Crystal	Space group	Theory	Absorption of a small sphere in water (400 to 700 nm) [μm²/μm³]	Absorption of a small sphere in water (700 to 1350 nm) [μm²/μm³]
CaIr2AlSi	P4/nmm	r²SCAN	17	5.1
Ba2Pd2As	C2/m	r2SCAN+rVV10	20	7.3
Ca2Au5Ga4	Fmmm	r²SCAN	24	3.8
TbSnGe	Cmcm	r²SCAN	16	5.8
La6N5S	C2/m	r²SCAN	8.1	12
CuAgZn2	I-4m2	r²SCAN	18	1.6
Au6Ge2Bi	C2/m	r²SCAN	12	2.4
LaPdGaN	P4/nmm	r²SCAN	18	14
CaMn2C2	Fddd	r²SCAN	15	5.6
Sc2Zn6Ge3	P-62m	r²SCAN	8.8	2.3
MgRh2	P63/mmc	r²SCAN	12	3.5
YPtZn2Ga	Imm2	r²SCAN	20	4.1
RhPd2	Immm	r²SCAN	11	2.4
La6Ir3Au2	C2/m	r²SCAN	19	5.8
Mg8Ga2Ge	C2/m	r²SCAN	8.8	3.2
Sr2MgCu3Sb4	P-4m2	r²SCAN	9.8	9.9
Mg3Au12Ga	P4/mmm	r²SCAN	24	2.0
Ta3Rh4Pd	Pmma	r²SCAN	10	3.8
Ta2AuC	P63/mmc	r²SCAN	13	5.7
ordered Mg0.5Zn0.5Au	Fm-3m	r²SCAN	9.0	2.4
Mg3Zn4Ga2	C2/m	r²SCAN	7.4	3.5
LaNi2Sn	Pnma	r²SCAN	16	4.3
Y4Ir2InGe4	C2/m	r²SCAN	12	4.5
Zr6RuO	P-1	r²SCAN	12	4.2